r²SCAN run on Ta2Ni9Zn [P4/mmm, tetragonal] finished: L* = 83, CIELAB a* = 0.00, CIELAB b* = 0.00, CIELAB chroma = 0.00